When the potassium tungsten oxide KW₃O₉ [P6mm] (+1.6% axial strain in the [0001] direction) is calculated with PBE, the volume is 14.5 Å³ per atom.